| formula | case | functional | remark | result |
|---|---|---|---|---|
| α-cristobalite SiO$_2$(101) surface with 4.9 NH$_2$/nm² | reaction N-H* + SiH(NMe2)3 → N-SiH(NMe2)2* + HNMe2 (first ligand exchange), simulation cell of area 1.63 nm² | HSE06-D3(BJ)//r2SCAN+rVV10 | the surface is metastable, as it has a lower form | slab LUMO energy relative to vacuum after the reaction step (any gaseous product removed) -0.71 eV |
| Ge(100)-(2×1) surface with one SH and one H per dimer (all SH on the same side of the dimer row) | etch step (*Ge)2(*GeH)Ge(SH) + HCl(g) → (*Ge)2(*GeH)GeCl + H2S(g) (HCl replacing SH), at the Ge coordinated before reaction to one S (2.27 Å) and three Ge (2.45, 2.46, 2.51 Å), the 2.27 Å bond breaking, 1.28 nm² cell | r2SCAN+rVV10 | its k-points omit Γ, so the gap may be too wide | lowest unoccupied energy level of the slab relative to vacuum after the reaction step and removal of any gaseous product -4.10 eV |
| Si(100)-(2×1), with one OH and one H on each dimer, and every OH on the same side of the row | reaction O-H* + Si2Cl6 → O-Si(SiCl3)Cl2* + HCl (first ligand exchange; SiCl3 = trichlorosilyl), 1.18 nm² cell | r2SCAN+rVV10 | its k-points omit Γ, so the gap may be too wide | slab LUMO energy relative to vacuum after the reaction step (any gaseous product removed) -3.63 eV |
| otherwise H-covered Si(001)-2×1, with its top layer of Ge | reaction GeH2C4H9* → GeH3* + CH2C(CH3)2(g) (β-hydride elimination; the group's β H atom goes to the Ge atom that bore the alkyl) at the two atoms of one dimer (Ge-GeH2C4H9 and Ge-H), 2.36 nm² cell | HSE06-D3(BJ)//r2SCAN+rVV10 | its k-points omit Γ, so the gap may be too wide | slab LUMO energy relative to vacuum after the reaction step (any gaseous product removed) -3.07 eV |